First-principles data

GGA-PBEsol run on Mg5Pd6Sn [#10] finished: calculated band gap = 0.0 eV
B1WC run on In4AlAs4Bi [#8] (remark: doubtful) finished: calculated band gap = 0.5 eV
PBEsol+DMFT run on Ag2CuInSe4 [#121], (100)-oriented surface, 3.6 Å thick film finished: calculated band gap = 0.0 eV
HSE run on Y2ZnIn [#123], (110)-oriented surface, 5.1 Å thick film finished: calculated band gap = 0.0 eV